First-principles data

Compound; Symmetry; System; Method; Result
WMoO6; Imma; biaxially strained by +0.5% in the (100) plane; DFT (PBEsol); calculated band gap 0.18 eV
Cu3CoNi2P3; Amm2; biaxially strained by -1.5% in the (010) plane; DFT (PBE); longest distance from P to its first shell of neighbours 2.523 Å
Pb2Ge2SSe7; Cm; -; vdW-DF-cx; formation energy -0.24 eV per atom
RuNiSi2; P21; under uniaxial strain of -3% in the [001] direction, other dimensions fixed; MACE-MPA-0 (machine-learned potential); lowest optical phonon at the zone centre (negative if imaginary) 124.5 cm⁻¹